First-principles data

(11-20) Al$_2$GaP$_2$As surface [No. 156], 5.9 Å film by HSE06@PBE -> electron affinity χ 4.85 eV